Calculated properties

compound  symmetry  case  theory  remark  result
hexagonal Co2Au2InSb  P-6m2, No. 187  -  AM05  doubtful: it includes the strain energy of another functional's geometry  formation enthalpy 0.13 eV per atom
trigonal TlNiAlF6  P312, No. 149  +2.4% (0001) biaxial strain  RS-DDH  -  net spin moment 0.22 Bohr magnetons per atom
trigonal NbW3Se5Te3  P3m1, No. 156  -1.5% uniaxial deformation along [0001]  optB88-vdW  -  theoretical band gap E_g 0.00 eV
Sc2TiO  P63/mmc  +2% biaxial strain in the (0001) plane  LAK  -  near-Fermi-level density of states (DOS, window half-width ≈ 0.2 eV) 0.762 states/eV per atom